Simulation summary

| Crystal | Symmetry | System | Functional | Result |
|---|---|---|---|---|
| stannite Cu2HgSiTe4 | - | uniaxial ε_[100] = +1.6%, ε_⊥ = 0 | PBEsol | energy relative to the unstrained cell 1.623 meV/atom; uniaxial stress, positive in tension 1.166 GPa |
| TiMo7 | P4/mmm | - | r2SCAN+D3(BJ)-ATM | theoretical band gap 0.00 eV |